Calculated properties

At the r²SCAN+rVV10 level, a bilayer of boron phosphide on MoSSe (Se-Mo-S from the bottom) with its upper layer shifted 1/6 of the cell's long diagonal from AbA Ac stacking (sites lettered from the bottom, anions in capitals, strained to a common lattice, AbA Ba is at 1/3) (remark: not checked against measurements) shows an energy relative to AbA Ba stacking of 12.52 meV per unit cell, an interlayer spacing between the facing atomic planes of 3.620 Å and an electrostatic potential step (vacuum above minus below) of -605.8 mV.